r2SCAN+SOC predicts that Si substituting for Cu in B2 PdCu (Pm-3m) (25% Si) has a N(E) within ~0.4 eV of EF of 0.369 states/eV per atom.
r2SCAN predicts that La substituting for Ba (site 2 of 2) in 9R-BaRuO3 (R-3m) (1 in 6) has a N(E) within ~0.4 eV of EF of 0.572 states/eV per atom.